Computed values

Compound & Space group & System & Method & Remark & Result \\
\hline
alpha-Al₂O₃ & - & substitutional Ni on the Al site, +1 charge state, 1 × 10²⁰ defects per cm³, excluding scattering by free carriers, isotropic average & r2SCAN + T-matrix and Boltzmann transport & this method missed its lab check on dopants that give free carriers & κ_L (300 K, defect mass perturbation only) 36.0 W/m·K \\
unsupported 8-cation-layer (001) slab cleaved from ferroelectric o-ZrO₂ (Pca21) & - & P ∥ c, 2 H₂O(ads) per face and 1 H⁺ transferred (+ face → − face) per 27 Å² cell & r2SCAN+rVV10 & not checked against measurements & cation interlayer distance d_1,2, counted from the positive polar face 2.535 Å; cation interlayer distance d_2,3, counted from the positive polar face 2.527 Å; cation interlayer distance d_3,4, counted from the positive polar face 2.537 Å; cation interlayer distance d_4,5, counted from the positive polar face 2.538 Å; cation interlayer distance d_5,6, counted from the positive polar face 2.537 Å; cation interlayer distance d_6,7, counted from the positive polar face 2.546 Å \\
single Ag adatom on α-cristobalite SiO2(101) with 4.9 F per nm² & - & unreacted adsorbed state & HSE06+D3(BJ)//r2SCAN+rVV10 & the same calculation in r2SCAN+rVV10 missed its lab check & E_bind vs. free atom (> 0 if bound) 0.25 eV \\
zircon-type ZrSiO₄ & - & substitutional Ir on the Zr site & r2SCAN meta-GGA & - & nearest-neighbour Ir–O distance, charge state +2 1.97 Å; Ir dopant offset from the lattice site at q = +2 0.23 Å; nearest-neighbour Ir–O distance, charge state +1 2.02 Å; Ir dopant offset from the lattice site at q = +1 0.22 Å; nearest-neighbour Ir–O distance, charge state 0 2.00 Å; Ir dopant offset from the lattice site at q = 0 0.46 Å \\
elementary step Ta(NH)Cl₂* → TaNCl₂* + H* on the N-terminated (101̄1) surface of ε-phase TaN & - & - & rev-vdW-DF2 & this method puts whole depositions too far uphill & reaction energy relative to isolated adsorbed species, without coadsorbate interactions -0.71 eV \\
bare Ru(0001) & - & reaction HfCpCl3 → Hf(C5H5)Cl2* + Cl* (HfCpCl3 = trichloro(cyclopentadienyl)hafnium) at a full inhibitor layer of acetylacetone (enol) (bound by Hacac → C5H7O2* + ½ H2; 2.5 per nm²), 1.57 nm² cell & r2SCAN+rVV10 & the inhibitors move aside, over an unknown barrier & Bader net atomic charge of the reacting Hf at the saddle point 2.20 e; Bader net atomic charge of the reacting Cl at the saddle point -0.60 e \\
Ru2Al3 & I4/mmm & Ti on Al's site, the 2a Al site & RPBE & not checked against measurements & formation energy relative to the most stable Ti site in the extreme Ru-rich limit, where a native defect has zero formation energy 0.00 eV; formation energy relative to the most stable Ti site in the extreme Al-rich limit, where a native defect has zero formation energy 0.00 eV; ΔE_f relative to the most stable Ti site (midpoint chemical potentials) 0.00 eV \\
gallium arsenide GaAs & - & substitutional O on the As site, charge 0, spin 1/2, about C3v symmetry, nucleus: As with 4 Ga at 2.45 to 2.48 Å, 8.33 Å from the atom with the most spin, mean of 6 alike & r2SCAN on HSE06 geometries & this charge is never the stable one & ⁷⁵As nuclear quadrupole coupling constant 12.7 MHz; N↑ − N↓ in the atom's Voronoi cell 0.003 electrons \\
ZrBr₂⁻ + Br dissociation channel of electron attachment to an isolated ZrBr₃ molecule & - & - & PBE0-D3(BJ)//ωB97X-D3(BJ) & not checked against measurements; a ground state's spin is unsure & thermodynamic threshold energy at 0 K 3.20 eV \\
amorphous InGaZnO₄ with a low mass density of 5.24 g cm⁻³ & - & Ga atom (neighbours O at 1.86, 1.88 and 1.88 Å; H at 1.57 Å; nearest metal Zn at 2.96 Å; 1.57 Å from the defect) at an O vacancy holding one H (charge 0; as H on metal; the missing O was bonded to 2 Ga and 2 Zn; nearest metals Ga at 1.7 Å, Zn at 2.5 Å, Ga at 2.9 Å, In at 3.3 Å and Zn at 3.5 Å) & HSE06 on r2SCAN geometries & not checked against measurements; a learned potential made the glass; this method's Ga and In couplings were 30 to 70% too small in two measured radicals; the isotropic part lacks core polarization; this form is never the stable one in HSE06 & isotropic average Tr(A)/3 of the ⁶⁹Ga hyperfine tensor 54.6 MHz; ⁶⁹Ga hyperfine tensor principal component with the smallest absolute value 51.7 MHz; gallium-69 principal hyperfine parameter A of intermediate magnitude 51.9 MHz; largest-magnitude principal value of the ⁶⁹Ga hyperfine tensor 60.3 MHz \\
Ni-Al compound NiAl & Pm3̄m, #221 & substitutional Cr on the Ni site & RPBE & - & m_loc(Cr defect), sign relative to the total moment of the cell 2.56 Bohr magnetons \\
P21/c-HfO₂ & - & epitaxially strained to the (111) plane of the polar phase at +3% biaxial strain, in its own lowest-energy orientation & r2SCAN+rVV10 & not checked against measurements & shortest pseudocubic lattice parameter 4.956 Å; intermediate pseudocubic lattice constant 5.123 Å; largest of the three pseudocubic cell lengths 5.321 Å \\
aqueous cleavage of the Si-Cl bond of Si(OSiH3)(OH)2-Cl (a cluster model of SiO2 with leftover Cl) by water & - & 3 additional explicit water molecules, pure water, direct pathway without an adduct & ωB97M-V/SMD//B3LYP-D4 & this method missed its lab check; the change with temperature is unreliable & overall free-energy barrier ΔG‡ (80 °C, largest climb from the reactants or any earlier minimum) 48.0 kJ mol⁻¹; log10 of the pseudo-first-order Eyring rate constant per bond in s⁻¹ at 80 °C in pure water 5.8; overall free-energy barrier ΔG‡ (160 °C, largest climb from the reactants or any earlier minimum) 60.3 kJ mol⁻¹; log10 of the pseudo-first-order Eyring rate constant per bond in s⁻¹ at 160 °C in pure water 5.7 \\
Cu-Al compound CuAl₂ & I4/mcm, #140 & free-standing [001] NW (diameter 1.35 nm), 48 atoms/cell, cell formula Al₃₂Cu₁₆, 300 K, I ∥ wire axis, site-projected within atomic spheres & r2SCAN meta-GGA & partly reconstructed from the ideal cut & ballistic conductance fraction at undercoordinated sites 61.0 % \\
isolated Ag⁰–Ag⁰ atom pair & - & lowest-energy electronic solution found, head-on encounter, energy as E_CM & scalar-relativistic CCSD(T) & not checked against measurements & turning-point distance for a collision energy of 1 eV 1.994 Å; turning-point distance for a collision energy of 3 eV 1.891 Å; turning-point distance for a collision energy of 10 eV 1.706 Å; turning-point distance for a collision energy of 30 eV 1.485 Å; turning-point distance for a collision energy of 100 eV 1.208 Å \\
monolayer SnTe (SnS type) & - & at +4% strain along the armchair axis with the other axis held, in a form with the polar displacement turned along the zigzag axis, on the polar form's lattice & r2SCAN+rVV10 & not checked against measurements & energy measured from that of the polar phase 61.88 meV per 4-atom cell \\
Ir on Cu's site in amorphous Cu50Ta50 & - & mean over sites & r2SCAN meta-GGA & not checked against measurements; a learned potential made the glass; only 2 sites gave a value & E_sub with μ_Ir and μ_Cu set to the bulk elements -1.37 eV \\
bare copper(111) & - & reaction AlCl3 → AlCl2* + Cl*, at a gas pressure of 10 Pa, in a 0.88 nm² simulation cell & transition-state theory on rev-vdW-DF2//r2SCAN+rVV10 & this method missed its lab check on sticking probabilities; the product can fall back, so it assumes a further step that takes 1 s & log₁₀ of the net reaction rate per surface site (s⁻¹) at 150 °C, side reactions ignored -1.2; log₁₀ of the net reaction rate per surface site (s⁻¹) at 250 °C, side reactions ignored -1.8; log₁₀ of the net reaction rate per surface site (s⁻¹) at 350 °C, side reactions ignored -3.3; log₁₀ of the net reaction rate per surface site (s⁻¹) at 450 °C, side reactions ignored -4.4 \\
CaCu5-type Cu₅Sr & - & - & r2SCAN+SOC & not checked against measurements & resistivity–mean free path product for transport along a, constant-λ approximation 14.3 ×10⁻¹⁶ Ω m²; (ρ₀λ)_c, constant mean free path 7.23 ×10⁻¹⁶ Ω m²; direction-averaged ρ₀λ product (constant mean free path approximation) 10.8 ×10⁻¹⁶ Ω m² \\
dissociation of adsorbed Al(CH₃)₂F into adsorbed Al(CH₃)₂ and F on W(110) & - & - & optB88-vdW//rev-vdW-DF2 & the same calculation in rev-vdW-DF2 missed its lab check; a bond is so stretched that an adsorbate may be little more than its pieces & barrier height from the adsorbed reactant to the transition state 0.57 eV \\
C₂H₅(ads) → C₂H₄(ads) + H(ads) on NiSi(010) (Ni/Si termination, b < a < c) & - & - & optB88-vdW//rev-vdW-DF2 & not checked against measurements & reaction energy relative to isolated adsorbed species, without coadsorbate interactions -0.40 eV \\
CCHCHCC adsorbed on Mo(321) & - & - & r2SCAN+rVV10//rev-vdW-DF2 & the same calculation in rev-vdW-DF2 missed its lab check & formation energy relative to CH₄(g) and H₂(g) 4.31 eV \\
the reaction CF2O* → CF2* + O* on Rh(111) & - & - & harmonic transition-state theory on RPBE//rev-vdW-DF2 & the reactant is unbound in this method, so this means little & log10 k_f(200 °C) in s⁻¹ 3.2; log10 k_f(300 °C) in s⁻¹ 5.0; log10 k_f(400 °C) in s⁻¹ 6.2 \\
interstitial Sc atom in amorphous hydrogenated silicon carbonitride, a-SiCN:H, containing 39 at.% H & - & net charge +2, mean of per-cell minimum-energy sites & r2SCAN meta-GGA & the glass is a bond-switching model & Bader partial charge of scandium 1.71 e; total spin moment of the cell 1 Bohr magnetons \\
first transition state in the aqueous cleavage of the Si-O bond of Si(OH)3-OH by water & - & 3 further explicit waters, in pure water, associative path; at this point: Si-O forms & ωB97M-V/SMD//B3LYP-D4 & - & Si(central)–O(leaving) Wiberg index 0.68; central Si atomic charge (IAO) 1.91 e; leaving-oxygen IAO charge -0.94 e; Wiberg bond index (WBI) for the incipient Si–O bond 0.22 \\
amorphous In-Ga-Zn-O (In:Ga:Zn = 1:2:1) & - & O atom (neighbours Ga at 1.83 Å (which has 5 O), Ga at 1.88 Å (4 O), In at 2.14 Å (6 O); 2.69 Å from the defect) at interstitial H (charge -1; as H on metal; nearest metals Zn at 1.7 Å, Ga at 1.9 Å, Zn at 2.6 Å, Ga at 2.9 Å and In at 3.0 Å) & HSE06 on r2SCAN geometries & such values missed their lab check; a learned potential made the glass; usually not the lowest form at this charge; includes a lasting rearrangement of the glass & C_Q(¹⁷O) 3.71 MHz; quadrupolar asymmetry 0.83 \\
LaGa2 & P6/mmm & r2SCAN structure & r2SCAN meta-GGA & the lattice has imaginary phonons at 295 K in one or more functionals & average Fermi velocity 5.63 ×10⁵ m/s \\
Si & - & interstitial Zr, charge +1, spin 3/2, about Td symmetry, nucleus: Zr with 10 Si at 2.52 to 2.81 Å, part of the defect and with the most spin & r2SCAN on HSE06 geometries & hardly checked against measurements for such a metal; the orbital term is left out, and may be large; the isotropic part lacks core polarization; in a test radical the isotropic part was over 25% off the all-electron value & ⁹¹Zr dipolar hyperfine term T (A∥ = a_iso + 2T) 0.00 MHz \\
gas-phase reaction SbH2(NEtMe) → SbH3 + MeN=CHMe & - & - & PBE0-D3(BJ) & not checked against measurements & ΔrH(298 K) 57.6 kJ mol⁻¹; ΔS_rxn at 298 K and 1 bar 154 J/(mol K) \\
amorphous In-Ga-Zn-O (In:Ga:Zn = 10:1:1) & - & In atom (bonded to 6 O; 3.71 Å from the defect) at an O vacancy (charge +2; the missing O was bonded to 3 In; nearest metals In at 2.1 Å, In at 2.3 Å, In at 2.5 Å, In at 2.9 Å and In at 3.4 Å) & LAK on r2SCAN geometries & such values missed their lab check, which had only other elements; a learned potential made the glass & indium-115 quadrupolar coupling C_Q 136 MHz \\
amorphous Si3N4 with 4.3 NH2 and 4.3 NH per nm² & - & reaction [C4H10O3Si]H* + Hf(NMe2)4 → [C4H10O3Si]Hf(NMe2)3* + HNMe2 (Hf(NMe2)4 = tetrakis(dimethylamido)hafnium) at a full inhibitor layer of butyltrihydroxysilane (bound by Si(nBu)(OH)3 + NH2* → SiC4H11O3* + NH3; 3.4 per nm²), less one molecule per cell,, 1.16 nm² cell & ωB97M-V//r2SCAN+rVV10 & not checked against measurements; its edge-sharing tetrahedra may be unusually reactive; one patch of a glass that a learned potential made; the reference layer relaxed to a lower form; the slab has a lower form & E(adsorbed products) − E(separated reactants) -2.14 eV \\
Re (single atom) / free-standing 1L h-BN with tetravacancy (1 B + 3 adjacent atoms missing) & - & - & rev-vdW-DF2 on r2SCAN+rVV10 geometries & the same calculation in r2SCAN+rVV10 missed its lab check; the path didn't fully converge; a second code binds it more weakly & energy at the penetration transition state, referenced to the free atom -3.30 eV \\